Calculations on an O atom (bonded to 1 In, 1 Ga and 2 Zn at 1.85 to 2.55 Å) in amorphous InGaZnO4 of low density (5.53 g/cm³) (defect-free, quenched sample 1) with DFT-r2SCAN (remark: such values missed their lab check; a learned potential made the glass; the sign means little, as η is near 1) yield an oxygen-17 quadrupolar coupling C_Q of 1.89 MHz and an EFG asymmetry parameter η of 0.95.